r²SCAN+rVV10 run on HgP2 (space group R3m, #160), (0001) facet, outermost layer P, subsurface P and Hg, from the bulk band edges finished: ionization potential = 5.16 eV
r²SCAN+U run on BiMn(AsO4)2 (space group I-4m2) finished: Mn local moment = 4.27 Bohr magnetons
r²SCAN with HSE06 band edges run on LiSi2N3 (space group Cmc21, #36), Al_Si (remark: further charges may be stable) finished: ZPL energy for electron capture by the 0 charge state = 5.21 eV, E_rel (e⁻ capture at q = 0) = 1.00 eV, ⟨ħω⟩ (e⁻ capture, initial q = 0) = 79 meV, HR factor S, lower limit (e⁻ capture, charge state 0) = 12.7, classical nonradiative multiphonon (NMP) barrier for electron capture in charge state 0 = 4.45 eV, emission peak energy for radiative electron capture in charge state 0 = 4.21 eV
HSE06 run on LiVO5Te (space group P212121, #19), antisite vanadium on the Te sublattice (remark: further charges may be stable) finished: (+/-) transition level above the valence band = 2.33 eV, (+/-) transition level below the conduction band = 1.69 eV
r²SCAN with HSE06 band edges run on γ-TaON, Va_N, 4i site at (0.05, 0, 0.86), under the growth conditions most favorable for the defect (remark: further charges may be stable) finished: formation energy with the Fermi level at midgap = 0.18 eV
RPA+ on r²SCAN's orbitals run on C, N migration by the interstitial mechanism, diamond-cubic, charge 0, unpaired electrons: 1 (remark: The program warned of lost_moment) finished: 3D migration barrier = 1.80 eV
r²SCAN run on Bi2Sr2O2Se3 (space group C2/m, #12), neutral Va_O, O-rich growth conditions finished: E_form = 3.86 eV
HSE06 run on h-BN (space group P63/mmc), N on B's site next to interstitial H (remark: some electrons of N_B–H_i(-3) may be the host's own; N_B–H_i(-3) may not be converged; shallow levels aren't counted) finished: most negative stable charge state = -3 e